With ωB97M-V//PBE0-D3(BJ), we obtain for gaseous Rh(MeCp)(C2H4)2 a ground-state spin multiplicity of 1.